AlGaInO$_6$Sc (R3, rhombohedral); vdW-DF; energy relative to the composition-weighted average of ScIn$_2$GaO$_6$ and ScAl$_2$GaO$_6$ in their R3 forms: -2.798 meV per atom